Calculations on intermetallic Ti2NiAl(100) in I4/mmm (d_slab = 4.1 Å) with DFT-HSE06 (remark: doubtful: it includes the strain energy of another functional's geometry) yield a surface energy of 1.83 J/m2.
With rVV10, we obtain for a neutral V_N center (site 2 of 2) in CoN2O2I in Pnma (48 atoms/cell) (remark: doubtful) a calculated widest gap near the Fermi level of 0.302 eV.
Calculations on ordered Ba3Si0.5Ge0.5O in I-42m with DFT-PBEsol yield a formation energy of -1.32 eV/atom.
Calculations on ScAgAs2 (scandium silver arsenide) in P4/nmm with PET-OMat-S (machine-learned potential) yield a lowest optical phonon at the zone centre (negative if imaginary) of 43.95 cm⁻¹.
Calculations on a neutral Cu_i center in ordered Mg0.25Cd0.125Zn0.625O in R3m (48 atoms/cell) with DFT-HSE06 yield a calculated widest gap near the Fermi level of 0.922 eV and a calculated gap between filled and empty levels of 0.000 eV.
With SOGGA, we obtain for the (11-20) face of IrB (iridium boride) in P-6m2 (d_slab = 10.6 Å) a surface energy of 2.75 J/m2.
Calculations on a neutral V_Cd center in FrCdCl3 (francium cadmium chloride) in Pm-3m (40 atoms/cell) with DFT-r2SCAN yield a mean outward shift of the defect site's first shell of neighbours of 0.187 Å and a largest shift of a host atom of 0.187 Å.
Calculations on a Ti_V center in intermetallic V2MoMn in Fm-3m (6.25% Ti substitution) with DFT-HSE06 yield a density of states within about 0.4 eV of the Fermi level of 0.543 states/eV per atom.